According to r²SCAN, an In atom (bonded to 5 O; 3.97 Å from the defect) at an O vacancy holding two H (charge +2; as one H on metal and a hydroxyl; the missing O was bonded to 2 Ga and 1 Zn; nearest metals Ga at 1.8 Å, Ga at 1.9 Å, Zn at 2.1 Å, Ga at 2.5 Å and Ga at 3.7 Å) in amorphous In-Ga-Zn-O (In:Ga:Zn = 2:1:1) (remark: not checked against measurements; a learned potential made the glass; without the cell's charged background, about 0.2 eV higher per unit of positive charge; with the core hole its sign may differ) has an initial-state In 1s binding energy relative to the average for indium in the defect-free film of -0.05 eV and an initial-state contribution to the In 1s binding energy shift, referenced to the same atom with no defect present of 0.18 eV. At the transition-state theory on rev-vdW-DF2//r2SCAN+rVV10 level, the reaction OH* + aniline → NHPh* + H2O on Si0.5Ge0.5(100), with OH on each dimer's Si and H on its Ge, on alternate sides of the row (1.22 nm² cell, gas at 10 Pa) (remark: not checked against measurements; one random arrangement of the alloy; with estimated vibrations) shows an Arrhenius activation energy for desorption of the gaseous product at 250 °C of 0.54 eV and a 250 °C desorption rate constant of the gaseous product, as log10(k/s⁻¹) of 11.2. According to unimolecular rate theory on r2SCAN-D4//PBE0-D3(BJ), gaseous ZrF3 (10 Pa in 100 Pa of N2) (remark: the same calculation in ωB97M-V missed its lab check on main-group rates; a ground state's spin is unsure) has a common logarithm of the upper bound to the total one-step unimolecular thermal decomposition rate in s⁻¹ at 100 °C of -78.5, a common logarithm of the upper bound to the total one-step unimolecular thermal decomposition rate in s⁻¹ at 200 °C of -59.0, a common logarithm of the upper bound to the total one-step unimolecular thermal decomposition rate in s⁻¹ at 300 °C of -46.4 and a common logarithm of the upper bound to the total one-step unimolecular thermal decomposition rate in s⁻¹ at 400 °C of -37.6. At the transition-state theory on rev-vdW-DF2 on r2SCAN+rVV10 geometries level, one CO2 molecule in hydrogenated amorphous silicon-carbon alloy (a-SiC:H) with 42 at.% H (model composition Si₄₀C₄₄H₆₀) (remark: not checked against measurements; the glass is a bond-switching model; for the intact gas, which may also react with the glass; uncertain by an order of magnitude or more; a real film may be far more permeable; in some cells the barrier is only a lower bound for its path) shows a log₁₀[P/(mol m⁻¹ s⁻¹ Pa⁻¹)] for the dilute gas at 25 °C, 5-cell median of -48.9, a log₁₀[P/(mol m⁻¹ s⁻¹ Pa⁻¹)] for the dilute gas at 200 °C, 5-cell median of -36.7 and a log₁₀[P/(mol m⁻¹ s⁻¹ Pa⁻¹)] for the dilute gas at 400 °C, 5-cell median of -30.5. According to LAK on r2SCAN geometries, a Ga atom (bonded to 4 O at 1.82 to 1.87 Å) in amorphous In-Ga-Zn-O (In:Ga:Zn = 1:2:1) (defect-free, quenched sample 2) (remark: such values missed their lab check; a learned potential made the glass) has a quadrupole interaction constant C_Q of the ⁷¹Ga nucleus of -13.0 MHz. At the transition-state theory on PBEsol with r2SCAN+rVV10's prefactor level, a single Cu adatom on the W_0.75Bi_0.25 top layer of W(110) (remark: not checked against measurements; the adatom is metastable, as it's lower once it enters or rearranges the surface; probably depends on the cell's size; the added element's arrangement is assumed; the prefactor is assumed, and may be tenfold off) shows a surface exchange rate per path for the adatom at 25 °C of 0.00026 s⁻¹, a surface exchange rate per path for the adatom at 100 °C of 0.52 s⁻¹, a surface exchange rate per path for the adatom at 250 °C of 2900 s⁻¹ and a surface exchange rate per path for the adatom at 400 °C of 350000 s⁻¹. According to rev-vdW-DF2, the Cu_n cluster (n = 5) on Si(100)-(2×1) precovered with one NH₂ + H pair per dimer, all NH₂ on a single side of the dimer row (unreacted with the surface) (remark: the same calculation in r2SCAN+rVV10 missed its lab check; an atom lies within the surface; may include a change of the surface itself; rests on an intact structure that is metastable against reacting with the surface) has an energy of the heaped or upright form less the flat-lying form of -0.18 eV. At the collision-limit rate theory on PBE0-D3(BJ)//ωB97X-D3(BJ) level, the vapor-phase ligand metathesis of AlF₃ with TiCl₄ giving AlClF₂ and TiCl₃F (remark: not checked against measurements; no saddle was found, and the real rate may be far lower) shows an upper-bound log₁₀[k_∞(100 °C)/(cm³ molec⁻¹ s⁻¹)] of -9.6, an upper-bound log₁₀[k_∞(200 °C)/(cm³ molec⁻¹ s⁻¹)] of -9.5, an upper-bound log₁₀[k_∞(300 °C)/(cm³ molec⁻¹ s⁻¹)] of -9.5 and an upper-bound log₁₀[k_∞(400 °C)/(cm³ molec⁻¹ s⁻¹)] of -9.4. According to r²SCAN, the fcc Cu(111) / 4 atomic planes of CsCl-type NiAl(110) / fcc Cu(111) junction (listed from the bottom up, matched at 16:8:16 surface cells, strained by up to 3.3%, each crystal's close-packed rows turned from the last one's by 10° then 10°, the two leads aligned) (remark: an idealized interface) has a Q_Bader/A of the lower Cu of -3.0 e/nm², a Bader charge per area on the NiAl (positive = electron deficit) of 6.0 e/nm² and a Bader charge transfer per unit area, top Cu (positive when this Cu donates electrons) of -3.0 e/nm². At the a collision-limit estimate on ωB97M-V//PBE0-D3(BJ) level, the gas-phase reaction Al(iPr-fmd)3 → Al(iPr-fmd)2 + iPr-fmd (iPr-fmd: N,N'-diisopropylformamidinato) (remark: not checked against measurements) shows a log10 of an upper bound on the high-pressure rate constant in s⁻¹ at 200 °C of -31.4, a log10 of an upper bound on the high-pressure rate constant in s⁻¹ at 300 °C of -22.0 and a log10 of an upper bound on the high-pressure rate constant in s⁻¹ at 400 °C of -15.3. At the RPBE//rev-vdW-DF2 level, CH₃N(CH₂)NH₂ on Ru(0001) (remark: the same calculation in rev-vdW-DF2 missed its lab check) shows a formation energy E_f with respect to gaseous CH₄, NH₃ and H₂ of 3.59 eV. According to r²SCAN, P on N's site next to interstitial H in wurtzite GaN in P63mc (charge +1, Cs symmetry, local vibrational mode: the highest of 6 found about its light atoms, mainly a stretch of N-H) (remark: the structure may be metastable in r2SCAN; the neighbours' giving way would lower it by roughly 2%) has a v = 0 → 1 transition wavenumber in this mode's one-dimensional anharmonic potential of 3115 cm-1, a ν_anh(0→2) of 6044 cm-1, an anharmonic fundamental wavenumber with deuterium substituted for hydrogen of 2308 cm-1, an anharmonic isotopic frequency ratio ν_H/ν_D of 1.350 and a relative anharmonic correction to the harmonic frequency of -5.6 %. According to LDA + Kubo-Greenwood on PBEsol geometries, oxygen atoms randomly occupying nitrogen lattice sites in W₂N (ditungsten nitride) in I4₁/amd (3.1 per 100 lattice sites, or 9% of the N sites, atoms at rest, averaged over directions) (remark: not checked against measurements) has a ρ_res of 27.8 micro-ohm cm and a ratio of residual resistivity ρ_0 to defect content of 8.9 μΩ cm per % of sites. According to CCSD(T)//ωB97X-D3(BJ), gaseous PtF3 (name: platinum trifluoride) (remark: not checked against measurements) has a vertical ionization potential of 11.88 eV, a vertical electron affinity EA_v of 3.62 eV, an EA (adiabatic) of 3.93 eV and an E(neutral) − E(anion) at the anion's equilibrium geometry of 4.25 eV. At the PBE0-D3(BJ) level, the gas-phase reaction PH2(hmds) → PH2 + hmds (hmds: bis(trimethylsilyl)amido) (remark: not checked against measurements) shows an enthalpy of bond dissociation at 298 K of 324.9 kJ mol⁻¹ and an entropy of reaction at 298 K and 1 bar of 193 J/(mol K). According to HSE06 on r2SCAN geometries, an O atom (bonded to 2 In and 2 Ga; 3.03 Å from the defect) at an O vacancy holding two H (charge 0; as two H on metals; the missing O was bonded to 2 In, 1 Ga and 1 Zn; nearest metals Ga at 2.1 Å, In at 2.2 Å, Zn at 2.3 Å, In at 2.5 Å and Zn at 3.2 Å) in amorphous InGaZnO4 (remark: such values missed their lab check; a learned potential made the glass) has a C_Q (e²qQ/h) of ¹⁷O of -2.39 MHz. According to r2SCAN ΔSCF on r2SCAN+rVV10 geometries, an S atom (bonded to C, and to Rh of the surface) of intact adsorbed COS on bare Rh(111) (coverage 1.01 per nm²) (remark: its lab check passed, but had no case like this; at best metastable, as a reacted form is lower) has a S 2p3/2 binding energy (referenced to the Fermi level, calibrated to one measured line) of 163.53 eV. According to r2SCAN+rVV10, the perovskite phase of BaSnO₃ ((110) film at +2% biaxial strain, space group Cmmm) (remark: not checked against measurements) has a total-energy difference (strained minus stress-free cell) of 55.6 meV per formula unit and an average biaxial stress (+ tensile, − compressive) of 6.2 GPa. At the RPBE level, Ti on Al's site in CuAl in C2/m (the 4i Al site whose nearest neighbor is Cu at 2.43 Å, cell with β = 125°) (remark: not checked against measurements) shows a formation energy relative to the most stable Ti site in the extreme Cu-rich limit, where a native defect has zero formation energy of 0.00 eV, a formation energy relative to the most stable Ti site in the extreme Al-rich limit, where a native defect has zero formation energy of 0.52 eV and a formation energy relative to the most stable Ti site, at the midpoint of the chemical potential range of 0.13 eV. According to r²SCAN, the O atom (of those within 4 Å) whose 1s level changes most at an O vacancy holding one H (charge +1) in amorphous In-Zn oxide (In:Zn = 1:5) (remark: such values missed their lab check; a learned potential made the glass; some sites include a lasting rearrangement of the glass) has a mean absolute ¹⁷O NQCC (C_Q) of 6 oxygen sites of 3.09 MHz, a smallest absolute ¹⁷O NQCC (C_Q) of 6 oxygen sites of 1.20 MHz, a largest absolute ¹⁷O quadrupole coupling constant C_Q among 6 sites of 5.03 MHz and a spread (1 s.d.) in the absolute value of the nuclear quadrupole coupling constant C_Q of ¹⁷O among 6 sites of 1.34 MHz. At the r2SCAN+rVV10 level, the reaction Al-O + NH3 → Al-NH2 + H-O of one molecule with one Al-O bond in amorphous Al2O3 (at one 1.82 Å bond picked as typical, with the attacked Al bonded to 5 O, and the leaving O to 3 Al at angles of 118° and 132° to the bond, in the product) (remark: a learned potential made the glass; other bonds change too; the attacked bond doesn't fully break) shows an attacked-Al Bader charge of 2.50 e, a partial charge (Bader) on the leaving O of -1.52 e, a q_Bader(N of the molecule) of -1.61 e and a Bader charge on the transferred H atom of 0.64 e. At the r2SCAN+rVV10 level, one Cl2 molecule in a-SiO₂ after densification (at one cell's lowest site, centred 2.18 Å from the nearest atom of the undisturbed glass, closest contact Cl to O 2.44 Å) (remark: not checked against measurements; the glass is a bond-switching model; for the intact gas, which may also react with the glass) shows an E_sol (vs. free gas, < 0 if bound) of 0.86 eV and a ZPE correction to E_sol of 0.05 eV. At the r2SCAN+rVV10 level, polar orthorhombic (Pca21) Hf0.5Zr0.5O2 with Ca on 3.12% of the cation sites and compensating vacancies on 1.56% of the O sites (clamped to the polar phase's (111) plane at +1% biaxial strain, in its own lowest orientation, one quasi-random Zr16Hf15CaO63 cell) shows an average Bader charge of Ca of 1.58 e, an average Bader charge of Hf of 2.73 e, an average Bader charge of Zr of 2.69 e and an average Bader charge of O of -1.36 e. According to scalar-relativistic LDA, a single gas-phase pair of neutral K and Ge atoms (lowest electronic state found, spin-unrestricted) (remark: unlike r2SCAN's) has a N_α − N_β at R = 0.3 Å of 1. According to RPBE on rescaled PBEsol geometries, a step running parallel to [010] on Al-terminated (100) terraces of RuAl (ruthenium aluminide) in Pm3̄m (unreconstructed, one layer high) (remark: the same calculation in r2SCAN+rVV10 missed its lab check) has a step energy anisotropy β(this step)/β(step ∥ [011]) of 1.09 and a formation energy per unit step length extrapolated to the non-interacting step limit from terrace widths between 6.0 and 14.9 Å of 290.7 meV/Å. At the ωB97M-V//r2SCAN+rVV10 level, adsorbed SiH₃Cl on the hydroxylated (1̄11) surface of monoclinic HfO₂, with 2.3 terminal and 2.3 bridging OH groups per nm² (coverage 0.76 per nm², intact) (remark: not checked against measurements; partly dissociated, with a bond stretched by over 18%; at best metastable, as a reacted form is lower in r2SCAN+rVV10) shows an E_ad (negative values indicate attraction to the surface) of -1.47 eV. According to LAK, TaNiTe₂ in Pmna (r2SCAN structure, axes c < b < a) (remark: without dispersion, so weakly bound layers or chains may lie too far apart) has an areal ballistic conductance for transport normal to the (111) plane of 0.234 ×10¹⁵ S/m². According to r2SCAN+rVV10, Y-substituted polar orthorhombic HfO₂ with Y on 6.25% of cation sites and 1.56% of the O sites vacant to compensate it ((001) film at -1% biaxial strain, one quasi-random Hf30Y2O63 cell, single domain, axis 1 the long one and 3 along the polarization as counted from fluorite) (remark: not checked against measurements) has an e33 piezoelectric coefficient of -1.09 C m⁻², an e31 piezoelectric coefficient of -0.97 C m⁻², an e32 piezoelectric coefficient of -1.38 C m⁻², an e15 piezoelectric coefficient of -0.08 C m⁻² and an e24 piezoelectric coefficient of 0.68 C m⁻². According to DD-PBE0 on r2SCAN geometries, an La atom inserted into amorphous InGaZnO₄ (charge +3, mean over cells) (remark: not checked against measurements; a learned potential made the glass; a lower path may be missing) has a diffusion barrier for 10 Å of travel starting at the global-minimum site of 3.81 eV. According to B2GP-PLYP-D3(BJ)//ωB97X-D3(BJ), the gas-phase ion-pair formation e⁻ + SiMe2(SH) → SiMe2⁺ + SH⁻ + e⁻ (remark: not checked against measurements) has a thermodynamic threshold (T = 0 K) of 8.35 eV. According to ωB97M-V//PBE0-D3(BJ), the gas-phase reaction MnCp(CO)2(CNMe) → MnCp(CO)(CNMe) + CO (CNMe: methyl isocyanide) (remark: this method missed its lab check; unsure, as CCSD(T) disagrees) has an enthalpy of bond dissociation at 298 K of 166.8 kJ mol⁻¹, a reaction Gibbs free energy at 298 K and 1 bar of 111 kJ mol⁻¹, a reaction Gibbs free energy at 500 K and 1 bar of 72 kJ mol⁻¹ and a reaction Gibbs free energy at 700 K and 1 bar of 34 kJ mol⁻¹. At the optB88-vdW//rev-vdW-DF2 level, Mo(CO)₃ on Mo(111) (remark: the same calculation in rev-vdW-DF2 missed its lab check) shows a ΔE_f [Mo(s), CH₄(g), H₂O(g), H₂(g) reference] of 2.37 eV.